r2SCAN+rVV10 predicts that lead selenate (001) in P21/c (film thickness 7.0 Å) has an ionization energy of 7.77 eV.
mBEEF predicts that Au1 I3 Na1 (100) in C2/m (film thickness 11.0 Å) has an ionization energy of 6.09 eV.
TASK gives Ca1 Mg1 P1 (100) in I4/mmm (film thickness 8.2 Å) an ionization energy of 2.83 eV.
r²SCAN predicts that Lu substituting for Sc in a sheet of ScI3 (1 in 8) has an ionization energy of 6.63 eV.
r2SCAN+D3(BJ)-ATM gives O1 Sr2 Te1 (110) in Cmcm (film thickness 16.2 Å) an ionization energy of 4.50 eV.
GGA-PBEsol gives the (010) surface of Ba4Bi2S in C2/m (9.6 Å film) an ionization energy of 2.18 eV.
HSE predicts that Cd1 Hg2 S4 Zn1 (100) in I-42m (film thickness 14.3 Å) has an ionization energy of 6.97 eV.
LDA gives a two-dimensional structure of Ga1 In1 S1 Te1 in P-3m1 (1-layer slab) (remark: doubtful) an ionization energy of 5.24 eV.
r2SCAN+D3(BJ)-ATM gives Cs2 F4 V1 (001) in I4/mmm (film thickness 21.9 Å) (remark: not the ground state) an ionization energy of 0.90 eV.
TPSS predicts that a sheet of HfZr2TiS8 in P2 (2 layers) has an ionization energy of 6.34 eV.
r²SCAN gives the (010) surface of TiTaO4 in P2/c (11.3 Å film) an ionization energy of 4.23 eV.
r2SCAN+rVV10 gives a two-dimensional structure of rhombohedral chromium(III) chloride (1-layer slab) an ionization energy of 7.42 eV.
HISS+SOC predicts that the (11-20) surface of Cs4ZnAs2 in R-3m (6.2 Å film) has an ionization energy of 1.96 eV.
WC predicts that As1 Cu1 O4 Pb1 (001) in P-1 (film thickness 15.0 Å) has an ionization energy of 6.38 eV.
HSEsol gives lithium aluminum selenide (110) in I-42d (film thickness 4.1 Å) an ionization energy of 6.91 eV.
HISS gives lithium hexafluorophosphate (001) in Fm-3m (film thickness 14.6 Å) an ionization energy of 12.47 eV.